First-principles data

Formula	Symmetry	System	Theory	Remark	Result
TiN (100), bare	-	reaction [C4H10O3P]* + Mo(cht)(CO)3 → [C4H10O3P]Mo(cht)(CO)2* + CO (Mo(cht)(CO)3 = tricarbonyl(cycloheptatriene)molybdenum) at a full inhibitor layer of butylphosphonic acid (bound by BuPO3H2 → PC4H10O3* + ½ H2; 5.6 per nm²), less one molecule per cell,, 1.78 nm² surface unit cell	optB88-vdW//r2SCAN+rVV10	not checked against measurements; a spectator ligand has slipped on or left its metal	reaction energy (from the separated reactants to the adsorbed products) 2.44 eV; reaction energy (from the separated reactants to the separated products) 2.50 eV
cubic Ag	Fm3̄m, No. 225	-	DFT-PBEsol	not checked against measurements	product ρλ of resistivity and mean free path (constant mean free path) 8.36 ×10⁻¹⁶ Ω m²
cleavage of the CaBr–Br bond in gas-phase CaBr₂	-	-	r2SCAN-D4//ωB97X-D3(BJ)	not checked against measurements	bond dissociation energy at 0 K 4.43 eV
wurtzite AlN	-	Tc-for-Al substitution (TcAl), net charge 0 e	DFT-r2SCAN	-	Bader charge of N (mean over 3 atoms 2.0 Å from the defect's centre) -2.08 e; Bader charge of N (one atom 2.2 Å from the defect's centre) -2.16 e; Bader charge of N (one atom 2.6 Å from the defect's centre) -2.36 e; Bader charge of Al (mean over 3 atoms 2.8 Å from the defect's centre) 2.40 e; Bader charge of Al (mean over 6 atoms 3.2 Å from the defect's centre) 2.40 e; Bader charge of Al (mean over 3 atoms 3.3 Å from the defect's centre) 2.40 e
gaseous PdCp(NH2)	-	name: amido(cyclopentadienyl)palladium	PBE0-D3(BJ)//ωB97X-D3(BJ)	not checked against measurements; lacks the spin-orbit correction	anion vertical detachment energy (the anion is rearranged) 2.03 eV
the aqueous equilibrium [Sb(OH)3] + C5H8O2 ⇌ [Sb(C5H7O2)(OH)2] + H2O	-	ligand, in any protonation state: acetylacetonate	ωB97M-V/SMD//B3LYP-D4 with no outer waters	not checked against measurements, and ωB97M-V/SMD's mean absolute error on binding constants is 8.1 log units	log10 of the equilibrium constant at 25 °C -3.4; standard Gibbs energy of reaction at 25 °C 19.5 kJ/mol
all-amorphous Al₂O₃-on-In₃GaZn₂O₈ stack	-	Ga atom (bonded to 3 O at 1.83 to 1.86 Å and 1 In at 2.71 Å; 1.8 Å from the defect's centre; 1.1 Å into the amorphous In3GaZn2O8 from the interface) at an O vacancy (charge 0; 0.1 Å into the amorphous In3GaZn2O8 from the interface) in a stack	HSE06 ΔSCF	atoms' shifts narrowly missed their lab check; one small model of the interface; not converged with the cell's size	core-level Ga 2p binding-energy shift (relative to the mean line inside the amorphous In3GaZn2O8 without the defect) -0.67 eV
o-ZrO₂ (Pca2₁, polar)	-	(001) film, equibiaxial strain +3%, single domain, long axis labelled 1, polarization axis labelled 3 with its sense taken from the fluorite parent	DFT (LDA)	not checked against measurements	elastic constant C11 245 GPa; elastic constant C22 352 GPa; elastic constant C33 321 GPa; elastic constant C23 105 GPa; elastic constant C13 74 GPa; elastic constant C12 67 GPa
W atom dissolved interstitially in amorphous Ru₈₀P₂₀	-	seeded in the largest open-volume sites and relaxed, site-averaged	PBEsol on r2SCAN geometries	the same calculation in r2SCAN missed its lab check; a learned potential made the glass; some hops don't start from their lowest state; single hops understate the barrier to diffusion	barrier of the easiest single hop 1.50 eV
clean silicon (001) 2×1 surface with one phosphorus atom in the nearest like top-layer site not bonded to the site	-	reaction Si2H6(g) → Si2H5* + H* (dissociative adsorption) at the two atoms of one dimer (bare Si and bare Si), surface cell area 2.36 nm²	rev-vdW-DF2//r2SCAN+rVV10	r2SCAN+rVV10 missed its lab check on barriers	activation barrier (from the adsorbed state) 0.31 eV; transition-state energy (relative to the separated reactants) -0.31 eV; reverse barrier 2.06 eV; overall barrier (largest rise from any state to a later one) 0.31 eV
cubic Si	Fd3̄m, No. 227	(111) cleavage with H occupying interstitial sites on the fracture plane, 3.9 H atoms/nm² (1 per 2 primitive surface cells), charge-neutral supercell, cleaved between atomic layers 2.36 Å apart	DFT-r2SCAN	not checked against measurements	change in the rigid work of separation per H atom (from the pure crystal's) -2.27 eV; peak traction (in rigid separation) 12.9 GPa; relative change in the peak traction (from the pure crystal's) -41.9 %
a 4-layer stack of MoSe2 in AbA BcB AbA BcB stacking	-	sites lettered from the bottom, anions in capitals	r2SCAN+rVV10	not checked against measurements	share of the conduction band minimum on layer 1 from the bottom 15 %; share of the conduction band minimum on layer 2 from the bottom 31 %; share of the conduction band minimum on layer 3 from the bottom 41 %; share of the conduction band minimum on layer 4 from the bottom 14 %
amorphous InGaZnO_x (In/Ga/Zn molar ratio 2/3/1)	-	O atom (bonded to 1 In and 2 Ga; 3.50 Å from the defect) at an O vacancy holding one H (charge -1; as H on metal; the missing O was bonded to 2 In and 1 Ga; nearest metals Ga at 1.8 Å, In at 2.2 Å, In at 2.2 Å, Ga at 3.4 Å and In at 3.5 Å)	LAK on r2SCAN geometries	such values missed their lab check; a learned potential made the glass; it may ionize in a larger cell; metals trap two of the electrons, and in HSE06 such forms are almost never as stable as charge +1; includes a lasting rearrangement of the glass	quadrupole coupling C_Q of ¹⁷O 5.37 MHz
surface reaction CH₃* + O* ⟶ CH₂* + OH* on the Mo(110) slab	-	-	r2SCAN+rVV10//rev-vdW-DF2	not checked against measurements	reaction energy (each species adsorbed separately) 0.85 eV
pristine Ta(110)	-	ordered monolayer of the phosphonic acid C18H39O3P (R-PO(OH)2 → RPO3H* + ½ H2, R = octadecyl), 1-molecule cell, 4.35 molecules/nm²	rev-vdW-DF2	-	number of gauche bonds in the tails 0 per cell; mean number of bonds to the surface 2 per molecule; mean bond length from the molecule's O to the surface's Ta 2.13 Å
gas-phase reaction GeMe3(dmae) → GeMe3 + dmae	-	dmae: 2-dimethylaminoethoxo	ωB97M(2)//PBE0-D3(BJ)	not checked against measurements	bond dissociation enthalpy at 298 K 397.8 kJ/mol
TaNF_ad on N-term. ε-TaN(101̄1)	-	-	RPBE//rev-vdW-DF2	the same calculation in rev-vdW-DF2 missed its lab check	formation energy (against Ta(s), HF(g), NH3(g) and H2(g)) -2.49 eV
InGaZnO₄ (amorphous, low density, 4.75 g/cm³)	-	Zn atom (bonded to 4 O; 3.79 Å from the defect) at an O vacancy holding one H (charge -1; as H on metal; the missing O was bonded to 1 In, 1 Ga and 1 Zn; nearest metals Zn at 1.6 Å, Ga at 2.0 Å, In at 2.5 Å, Ga at 3.2 Å and Zn at 3.7 Å)	DFT-r2SCAN	such values missed their lab check; a learned potential made the glass; metals trap two of the electrons, and in HSE06 such forms are almost never as stable as charge +1	quadrupole coupling C_Q of ⁶⁷Zn -10.5 MHz; field-gradient asymmetry η 0.29
exchange reaction WO₂Cl₂(g) + Si₂H₆(g) → WH(O)₂Cl(g) + SiH₃SiH₂Cl(g)	-	-	ωB97X-D3(BJ)	-	reaction entropy at 298 K and 1 bar 24.7 J/(mol K); zero-point contribution to the reaction enthalpy 0.9 kJ/mol
a-Si₃N₄ with an areal density of 4.3 per nm² for NH₂ and 4.3 per nm² for NH	-	reaction N-H* + MoO2Cl2 → N-MoO2Cl* + HCl at a full inhibitor layer of acetylacetone (enol) (bound by Hacac + NH2* → C5H7O2* + NH3; 3.4 per nm²), 1.16 nm² surface unit cell	optB88-vdW//r2SCAN+rVV10	not checked against measurements; from a constrained structure, not a true saddle; its edge-sharing tetrahedra may be unusually reactive; one patch of a glass that a learned potential made; the slab has a lower form	transition-state energy (relative to the separated reactants) 2.87 eV; activation barrier (from the adsorbed state) 3.87 eV
TiTaN2	I41/amd	Co on N's site, an ordered alloy	DFT-r2SCAN	-	Bader charge of Co -1.65 e; magnetic moment of Co 0.0 μB; relaxation volume 9.2 Å³; shortest Co-Ti distance 2.18 Å; shortest Co-Ta distance 2.26 Å
gaseous IrO2H2	-	name: dihydridodioxoiridium	ωB97M-V//ωB97X-D3(BJ)	-	O 2p share of the orbital emptied by vertical ionization 57 %; Ir 5d share of the orbital emptied by vertical ionization 43 %; root-mean-square radius of the orbital emptied by vertical ionization 1.5 Å
vacant O site in amorphous Ga–Zn oxide (Ga:Zn = 5:1)	-	site mean, EF set to the CBM, μ = ½E(O₂)	DFT-HSE06	a learned potential made the glass; not checked against measurements	formation energy (charge +2) 4.82 eV; formation energy (charge 0) 3.80 eV
gaseous ZrBr2	-	name: zirconium dibromide	binary-encounter-Bethe (BEB) theory on Hartree-Fock orbitals with an ωB97M-V threshold	not checked against measurements; its ionization threshold is unsure; Hartree-Fock's electronic state may differ from DFT's	total electron-impact ionization cross section at 8 eV 0.107 Å²; total electron-impact ionization cross section at 10 eV 0.477 Å²; total electron-impact ionization cross section at 12 eV 1.15 Å²; total electron-impact ionization cross section at 15 eV 3.66 Å²; total electron-impact ionization cross section at 20 eV 7.05 Å²; total electron-impact ionization cross section at 30 eV 10.6 Å²
hydroxylated α-cristobalite SiO₂(101) (4.9 OH/nm², single silanols)	-	etch step (*O)3Si(CF3) + HF(g) → (*O)3SiF + CHF3(g) (HF replacing CF3), 1.63 nm² supercell	r2SCAN+rVV10	-	zero-point correction to the activation barrier (from the adsorbed state) -0.09 eV; zero-point correction to the transition-state energy (relative to the separated reactants) 0.00 eV; zero-point correction to the adsorption energy before reaction 0.09 eV; zero-point correction to the reaction energy (from the separated reactants to the separated products) 0.13 eV
anatase-phase TiO₂ in which 1 Al and 1 Sb replace Ti atoms in a cell of 16 formula units	-	lowest arrangement found, stress-free, space group Pmm2, the ideal anatase cell's axes a ≤ b, single domain at 0 K and fixed strain	DFT (LDA)	the same calculation in r2SCAN+rVV10 missed its lab check	permittivity between fields of ±1 MV/cm (along b) 43.3; polarization induced by 1 MV/cm (along b) 3.75 μC/cm²; energy density stored at 1 MV/cm (along b) 1.87 J/cm³
amorphous InGaZnO_x (In/Ga/Zn molar ratio 1/2/1)	-	In atom (bonded to 6 O; 3.45 Å from the defect) at an O vacancy holding two H (charge 0; as two H on metals; the missing O was bonded to 3 In; nearest metals In at 2.1 Å, In at 2.1 Å, In at 2.1 Å, Ga at 3.2 Å and Zn at 3.7 Å)	LAK on r2SCAN geometries	such values missed their lab check, which had only other elements; a learned potential made the glass	quadrupole coupling C_Q of ¹¹⁵In 158 MHz
dissociation of adsorbed SiN into adsorbed N and adsorbed Si on the Si-terminated NbSi₂(101̄2) surface	-	-	harmonic transition-state theory on optB88-vdW//rev-vdW-DF2	the same calculation in rev-vdW-DF2 missed its lab check on barriers; the surface itself rearranges	log10 of the backward rate constant in s⁻¹ (300 °C, per site at unit coverages) 7.3
pristine Cu(111)	-	ordered monolayer of the phosphonic acid C10H6F17O3P (R-PO(OH)2 → RPO3H* + ½ H2, R = 1H,1H,2H,2H-perfluorodecyl), 2-molecule cell, 3.64 molecules/nm²	rev-vdW-DF2	not checked against measurements	reaction energy per molecule (from the uncoated surface and the gas, negative if favourable) -1.96 eV; reaction energy per area (from the uncoated surface and the gas, negative if favourable) -7.1 eV/nm²; work function of the uncoated surface 5.05 eV
neutral Mo atom interacting with a neutral Pt atom in vacuum	-	spin treatment: unrestricted, state: lowest found	scalar-relativistic ωB97M-V	unlike r2SCAN's	net number of unpaired spins (1.3 Å apart) 2
an isolated pair of neutral B and Rb atoms	-	lowest electronic state found, spin-unrestricted	scalar-relativistic PBE0	unlike r2SCAN's	net number of unpaired spins (0.25 Å apart) 0.00
clean Cu(111) vs. amorphous HfO₂ with 6.7 OH/nm²	-	initial uptake of tetrakis(tert-butoxo)hafnium with no inhibitor, at 10 Pa precursor	transition-state theory on rev-vdW-DF2//r2SCAN+rVV10 (no better than guessing on published processes)	this method missed its lab check on sticking probabilities; first steps on ideal surfaces, not a film's selectivity; one patch of a glass that a learned potential made; this approach missed its lab check on selectivity	log10 of the uptake rate on Cu(111) over that on HfO2 (150 °C) -5.1